InGa5BP7 (R3m, no. 160); PET-OMAD-S (machine-learned potential); incompressibility 81 GPa
VSn3S3Se5 (Pm, no. 6); TASK; magnetic moment per atom 0.1 μB/atom
Ag3Hg2In3Se8 (P-4, no. 81); HSE06; calculated bandgap 0.6 eV
Ac2HfN2Te2 (I4/mmm, no. 139); revPBE0; photon energy at which the absorption coefficient reaches 10 μm⁻¹ 2.992 eV; power reflection coefficient at 589 nm 25.31 %; index of refraction at 589 nm 3.025; Im(ñ) at 589 nm 0.001; index of refraction at 193 nm 2.933; Im(ñ) at 193 nm 2.025
Hf3VTe8 (R-3m, no. 166); r2SCAN+D3(BJ) (remark: doubtful); magnetic moment per atom 0.1 μB/atom
beta-Zr (Im-3m, no. 229); r2SCAN+SOC; N(E) within ~0.2 eV of EF 1.779 states/eV per atom; average Fermi velocity 4.086 10⁵ m/s
Al3AuO6 (P-1); PBEsol; directional harmonic mean hole mass ⟨1/mh*⟩⁻¹ 2.100 m₀
FeRh2Al (P4/mmm, no. 123), using the FeRh2In cell parameters; WC; N(E) within ~0.2 eV of EF 0.807 states/eV per atom; average Fermi velocity 2.439 10⁵ m/s; near-EF spin polarization -73.13 %; max. atomic spin moment ms 3.187 μB; magnetocrystalline anisotropy K per atom (K > 0 for an easy axis) -0.033 meV atom⁻¹; uniaxial magnetocrystalline anisotropy constant Ku (positive for easy axis) -0.362 MJ/m³